DFT results

Cu$_{3}$TaSSe$_{3}$ (R3m) was studied in HSE06, where its calculated band gap equals 2.52 eV.

The (11-20) surface of Mn2SnF6 (P-31m) (11.1 Å film) was studied in LDA, where its CBM depth below vacuum equals 3.04 eV.

Within r²SCAN+D3(BJ), a sheet of LiCdI3 (C2/m) (1 layer) is found to have a calculated min. direct gap of 3.546 eV.

The (100) face of Ti-Ag-Al compound TiAgAl$_{2}$ (I$\bar{4}$m2) (7.8 Å thick film) was studied in WC, where its E$_{vac}$ − E$_{F}$ equals 4.20 eV.

Zr6Ru2Li3Zn (I4mm) was studied in LDA (remark: doubtful: it includes the strain energy of another functional's geometry), where its mixing energy relative to Zr$_{3}$RuZn$_{2}$ and Zr$_{3}$RuLi$_{2}$ in the P4/mmm structure equals -17.95 meV/atom.

Within PBEsol, the rubidium sodium mercury fluoride Rb$_{2}$NaHgF$_{6}$ (I4/m) is found to have a formation energy from the elements of -2.14 eV atom⁻¹.

Titanium-site indium in C54-TiSi$_{2}$ (on 1 of 12 sublattice sites) was studied in r2SCAN, where its unit-cell edge length a equals 4.780 Å, its unit-cell parameter b equals 8.318 Å, its c equals 8.615 Å, its average of the 10 shortest interatomic distances from the doping site equals 2.852 Å and its per-atom volume change ΔV/V$_{0}$ equals 2.274 %.

Within r2SCAN, the (11$\bar{2}$0) face of Ti$_{4}$SnC$_{2}$P (P$\bar{6}$m2) (6.3 Å thick film) is found to have a calculated band gap of 0.00 eV.

Within PBEsol, the (100) face of Mg-Ag-Cu compound MgAgCu$_{2}$ (I4/mmm) (3.8 Å thick film) is found to have a γ$_{surf}$ of 1.22 J m⁻².

Within r2SCAN, a nanosheet of hafnium zirconium titanium selenide Hf$_{2}$Zr$_{2}$TiSe$_{10}$ (Cm) (2 layers thick) is found to have a CBM depth below vacuum of 5.34 eV.

Within LDA, the (101) face of iron indium sulfide FeIn$_{2}$S$_{4}$ (I$\bar{4}$2m) (14.8 Å thick film) is found to have a N(E) within ~0.2 eV of E$_{F}$ of 0.419 states/eV per atom, a near-E$_{F}$ spin polarization of -99.76 % and a maximum local spin moment of 3.008 μB.

La$_{3}$Ni$_{2}$N$_{3}$Sb$_{2}$ (I4/mmm) was studied in HSE03, where its calculated band gap equals 0.00 eV.